| Crystal | Space group | lab value | Functional | Formation energy per atom [eV atom⁻¹] |
|---|---|---|---|---|
| Ca2MnAs2 | #72 | - | r2SCAN | -1.17 |
| GdInF6 | #148 | - | r2SCAN | -3.54 |
| CeZrSb | #139 | - | r2SCAN | -0.89 |
| Mg2NiPt | #139 | - | r2SCAN | -0.53 |
| Gd2LuGaO6 | Cmc21 | - | r2SCAN | -3.37 |
| Cu3TiSe3I | #160 | - | PBE | -0.56 |
| HP2O2F3 | #1 | - | r2SCAN+D4 | -1.93 |
| InI | #221 | InI (Cmcm): formation enthalpy = -116.3 kJ/mol (298 K) | r2SCAN+rVV10 | -0.46 |
| Na2OsNbO6 | #148 | - | r2SCAN | -2.09 |
| LiCoPdF6 | #163 | - | r2SCAN | -2.14 |
| T′-La2PdO4 | I4/mmm | - | PBE | -2.56 |
| Sc2InCl5F2 | C2/m | - | r2SCAN+rVV10 | -2.66 |
| Y3Pt4Al7 | Immm | - | PBE | -0.99 |
| Ac2Ni2Sn | #71 | - | r2SCAN | -0.42 |
| Ag3Sb | #225 | Ag3Sb (phase not stated): formation enthalpy = -23 kJ/mol (298 K) | r2SCAN | 0.11 |
| CaMnInO4 | P21 | - | r2SCAN+U+rVV10 | -2.38 |